Q: What does rev-vdW-DF2 give for InSb3Te6 [Pm]?
A: The alloy formation enthalpy from the R-3m parent compounds In<sub>2</sub>Te<sub>3</sub> and Sb<sub>2</sub>Te<sub>3</sub> is 0.961 meV per atom.

Task: estimate the PET-MAD-S 1.6 (machine-learned potential) result for In<sub>3</sub>SbTe<sub>6</sub> [Pm] (remark: doubtful: it includes the strain energy of another functional's geometry).
Answer: alloy formation enthalpy from the R-3m parent compounds In<sub>2</sub>Te<sub>3</sub> and Sb<sub>2</sub>Te<sub>3</sub> -13.36 meV per atom